1. the reaction Mo(C6H6)2* → Mo(cyclo[CCHCHCHCHCH])(C6H6)* + H* on Mo(110) precovered with 11.4 O per nm², 1.75 nm² cell: r2SCAN+rVV10//rev-vdW-DF2 (remark: the same calculation in rev-vdW-DF2 missed its lab check on clean surfaces' barriers; the layer rearranges into a higher form than its reference, and a lower one may exist; the layer has a lower arrangement that the search missed; the barrier may be too high, as the path starts above the reactants' lowest state) reverse activation energy relative to the separately adsorbed products 2.88 eV